4H-SiC(0001), with one H on each top Si atom, recoil ejection of C from the surface, kick 25° from the outward normal at a random open azimuth to the C atom, which has 4 C-Si bonds to the surface and lies 2.10 Å below the highest atom, 0.98 nm² cell at 0 K; RPBE on r²SCAN geometries (remark: not checked against measurements); frozen-atom removal energy (to take neutral C far away with every atom frozen): 12.40 eV